{"formula": "silicon-I", "case": "niobium in an interstitial position (Nb(i)), charge 0, spin 1/2, about C3v symmetry, nucleus: Si with 4 Si at 2.33 to 2.35 Å, 4.53 Å from the atom with the most spin, mean of 3 alike", "xc": "PBEsol on HSE06 geometries", "remark": "sensitive to the k-mesh", "local spin population from Voronoi analysis [electrons]": 0.005}
{"formula": "the reaction Si2H6* + F* → SiH3SiH2* + HF* on Mo(110) precovered with 10.7 F per nm²", "case": "1.12 nm² cell", "xc": "rev-vdW-DF2", "remark": "the layer has a lower arrangement that the search missed; the layer rearranges into a higher form than its reference, and a lower one may exist", "dTS(Si-H), breaking bond [Å]": 2.02, "forming H-F bond distance at the TS [Å]": 1.16, "rigid-slab imaginary frequency at the first-order saddle point, given as a positive number [cm⁻¹]": 792, "net atomic Bader charges summed over the adsorbate in the transition state [e]": -0.39, "zero-point energy correction to the forward activation energy [eV]": -0.08}